Crystal & Symmetry & System & measured & Functional & Remark & Result \\
\hline
TiNbMoRu & #216 & - & - & PBEsol & - & mean atomic volume 15.2 Å^3/atom \\
N2SeS2O2 & C2/c & at 1.5 GPa & - & HSE06+D3(BJ) & without LO-TO splitting & maximum zone-center phonon frequency (no LO-TO splitting) 1272 1/cm \\
beryllium sulfide & #164 & under biaxial strain of -3% in the (0001) plane, other dimensions fixed & - & r2SCAN+D3(BJ) & - & calculated minimum direct band gap 5.383 eV \\
MgCd3 & I4/mmm & on the lattice of MgAg3 & - & PBEsol & - & ρ(300 K) 3.3 μΩ·cm \\
yttrium scandate & #161 & - & - & r²SCAN & - & orientationally averaged electronic relative permittivity ε$_r$,∞ 4.171; polarization-averaged long-wavelength refractive index 2.042; signed birefringence (n$_ε$ − n$_ω$) -0.062 \\
Nb2TiMo4 & R3m & - & - & r²SCAN & - & basal-plane resistivity due to electron-phonon scattering at 300 K 16.08 μΩ·cm; ρ$_{ph}$(300 K) along c 14.11 μΩ·cm; electron-phonon coupling constant λ 0.448; average distance an electron travels between collisions at 300 K 7.151 nm \\
OsCu$_5$ & #65 & - & - & HSE06 & - & ΔE$_f$ 0.34 eV per atom \\
Ba$_3$As$_2$O$_8$ & #166 & - & density 5.612 g/cm³ (trigonal), a = 5.774, c = 21.204 Å (trigonal) & r²SCAN & - & calculated density 5.573 g cm⁻³; ⟨d$_{NN}$⟩ 1.914 angstrom; lattice parameter along the a axis 5.783 angstrom; lattice constant c 21.29 angstrom; average nearest-neighbor distance at the 4-coordinate As site 1.695 angstrom \\